Computed values

| Compound | Functional | Remark | Electron barrier [eV] |
|---|---|---|---|
| amorphous Sc0.7La0.3O1.5/4H-SiC | r²SCAN with hybrid band edges | a learned potential made the glass; this method failed a lab check: barrier for electrons | 0.402 |